DFT results

Hf3AlC2 MAX phase (space group P63/mmc); r²SCAN; formation energy: -0.90 eV per atom
GdCu11(BO4)(PO4)3 (space group Cm); r²SCAN; formation energy: -1.44 eV per atom
Cs2Cd6Te7 (space group P42nm); r²SCAN+rVV10; formation energy: -0.64 eV per atom
CrSi2-type niobium digermanide; r²SCAN+rVV10; formation energy: -0.37 eV per atom [measured: formation enthalpy -0.301 eV/atom (298 K)]
Cs3KW2S8 (space group C2/c); HSE06+D3; formation energy: -1.04 eV per atom
WPt3 (space group I4/mmm); r²SCAN; formation energy: -0.25 eV per atom
Nb2GeB3 (space group Cmcm); r²SCAN; formation energy: -0.59 eV per atom
Sc9Al (space group Amm2); r²SCAN; formation energy: -0.06 eV per atom
ordered RbHg0.5Cd0.5F3 (space group I4/m); r²SCAN; formation energy: -2.44 eV per atom
Rb3Lu2Sc7Te12 (space group C2/m); r²SCAN+rVV10; formation energy: -1.43 eV per atom
K3TaSe4 (space group Pmn21); r²SCAN+rVV10; formation energy: -1.22 eV per atom
Rb3Bi7O9Te3 (space group P63); r²SCAN; formation energy: -1.17 eV per atom
Ge6O11(TeO3) (space group P21); r²SCAN+rVV10; formation energy: -1.74 eV per atom
titanium monosulfide (space group Pmmn); r²SCAN+rVV10; formation energy: -1.61 eV per atom [measured: TiS (P63/mmc): formation enthalpy -65 kcal/mol, or -1.41 eV/atom (298 K)]
Ti3C (space group P-3m1); r²SCAN; formation energy: -0.51 eV per atom
CaPt10Cu18Zn3 (space group P4/mmm); r²SCAN; formation energy: -0.22 eV per atom
B5O6Cl3 (space group R-3c); HSE; formation energy: -2.05 eV per atom
HAs3O8 (space group P1); r²SCAN+D4; formation energy: -1.21 eV per atom
potassium dititanate (space group Pbam); r²SCAN; formation energy: -2.86 eV per atom
Ru8BeGa23 (space group C2/m); r²SCAN; formation energy: -0.36 eV per atom
B19 WIr; r²SCAN; formation energy: -0.30 eV per atom
Zr4Hg2C3 (space group P-3m1); r²SCAN; formation energy: -0.80 eV per atom
Hf2MnIr (space group P4/mmm); r²SCAN; formation energy: -0.58 eV per atom
LaNb8O14 (space group Pbam); r²SCAN; formation energy: -2.78 eV per atom
Zr3Ta2N6 (space group R-3m); r²SCAN; formation energy: -1.50 eV per atom
RbAgHfTe2S (space group P21/m); r²SCAN; formation energy: -1.13 eV per atom
zinc titanium nitride (space group P21); r²SCAN+rVV10; formation energy: -1.07 eV per atom
LiNi4O8 (space group C2/m); r²SCAN+U; formation energy: -0.97 eV per atom
magnesium sulfide (space group P63/mmc); r²SCAN; formation energy: -1.66 eV per atom [measured: MgS (Fm-3m): formation enthalpy -347 kJ/mol (298 K)]
Rb4Nb9O16 (space group Fmm2); r²SCAN; formation energy: -2.47 eV per atom
BaBeSi (space group P4/nmm); r²SCAN; formation energy: -0.21 eV per atom
La3PrSi4O5N6 (space group P213); r²SCAN; formation energy: -2.38 eV per atom